DFT results

With rev-vdW-DF2, we obtain for GaN (P63/mmc) a density of 4.396 g/cc, an average nearest-neighbor distance of 1.849 Å, a lattice parameter a of 3.203 Å, a cell parameter along the c axis of 7.118 Å and an average Ga-site bond length (3 nearest neighbors) of 1.849 Å. In experiments on GaN (wurtzite, P63mc), the density is 6.1 g/cm³ (300 K).
With PBEsol, we obtain for ordered CaS0.5Se0.5 (No. 187) a density of 2.723 g/cc, an average nearest-neighbor distance of 2.807 Å, a lattice parameter a of 4.862 Å, a cell parameter along the c axis of 5.695 Å and an average Ca-site bond length (4 nearest neighbors) of 2.817 Å.